Calculated properties

Task: estimate the DFT-PBEsol result for a sheet of W2ReMoO8.
Answer: energy of mixing from WMoO4 and WReO4 as such sheets 2.444 meV/atom